| compound | space group | case | method | remark | E_form [eV] |
|---|---|---|---|---|---|
| HgZnSe2 | P1 | neutral Se vacancy (site 3 of 4), 32-atom cell, from the pure elements | HSE06 hybrid DFT | doubtful: it includes the strain energy of another functional's geometry | 1.91 |
| Na2Li2IrO4 | C2/m | neutral O monovacancy (VO) (3-fold site), 27 atoms per supercell, pure elements as reference | DFT (PBEsol) | - | 3.55 |
| PdAg3 | P63/mmc | neutral Pd-on-Ag antisite, 24-atom cell, Pd-rich | r2SCAN+SOC | doubtful: it includes the strain energy of another functional's geometry | -0.05 |
| PtPdS4 | P21/c | neutral S monovacancy (VS) (next to 2 Pt and 1 S), 24 atoms per supercell, pure elements as reference | DFT-LDA | doubtful: it includes the strain energy of another functional's geometry | 3.54 |
| InGa5Te3Se3 | - | neutral Se antisite on the Te site (SeTe) (site 1 of 3) in a sheet, 36 atoms per supercell, pure elements as reference | r2SCAN meta-GGA | - | -0.49 |
| Sc6Sb2P | P-62m | neutral Sc interstitial, 27-atom cell, from the pure elements | DFT (PBEsol) | - | 3.19 |
| SnGe10Si | Cm | neutral Ge monovacancy (VGe) (site 4 of 10), 36 atoms per supercell, pure elements as reference | optB86b-vdW | doubtful: it includes the strain energy of another functional's geometry | 1.76 |
| Mg2PbF6 | P-31m | neutral F monovacancy (VF), 27 atoms per supercell, pure elements as reference | HSE06 hybrid DFT | doubtful: it includes the strain energy of another functional's geometry | 6.05 |
| NbW3S2Se6 | Imm2 | neutral Se antisite on the W site (SeW) (next to 4 S and 2 Se), 24 atoms per supercell, pure elements as reference | rVV10 | - | 3.85 |
| TaNbC2 | P-1 | neutral C monovacancy (VC) (site 2 of 5), 32 atoms per supercell, pure elements as reference | optB88-vdW | doubtful: it includes the strain energy of another functional's geometry | 0.52 |
| Ti8C4N3O | R-3m | neutral Ti monovacancy (VTi) (next to 3 C and 3 N), 32 atoms per supercell, pure elements as reference | r2SCAN meta-GGA | - | 6.04 |
| SnPt2SSe5 | P3m1 | neutral Se monovacancy (VSe) (site 2 of 5), 36 atoms per supercell, pure elements as reference | MACE-MPA-0+D3(BJ) (machine-learned potential) | - | 2.18 |
| Ga2PAs | P1 | neutral As self-interstitial (As_i), 32 atoms per supercell, pure elements as reference | r2SCAN meta-GGA | - | 4.08 |
| ScHf5N6 | C2/m | neutral Hf monovacancy (VHf) (site 3 of 3), 36 atoms per supercell, pure elements as reference | r2SCAN+SOC | doubtful: it includes the strain energy of another functional's geometry | 1.56 |
| MoPt7 | I4/mmm | neutral Pt antisite on the Mo site (PtMo), 40-atom simulation cell, Pt-rich chemical potentials | PET-MAD-S 1.6 (machine-learned potential) | - | -0.50 |
| Al3BN2P2 | P3m1 | neutral B-on-Al antisite (site 2 of 3), 32-atom cell, from the pure elements | PET-OMAD-S (machine-learned potential) | - | 3.09 |